crystal	symmetry	functional	average Bader volume of La [Å³]	average Bader volume of Cu [Å³]	average Bader volume of Br [Å³]
rhombohedral CuLa7Br12	R-3, No. 148	r2SCAN+rVV10	24.4	32.0	39.5